DFT results

crystal, space group, method, shear modulus [GPa], Young's modulus E [GPa], Poisson's ratio σ, density [g/cm3], bulk modulus [GPa], universal elastic anisotropy index
LaMnPt2, R-3m, r²SCAN, 39.9, 106, 0.33, 11.4, 103, 0.29
Fe4MoTi5, "P4/mmm, #123", r²SCAN, 87.9, 230, 0.31, 6.97, 199, 0.22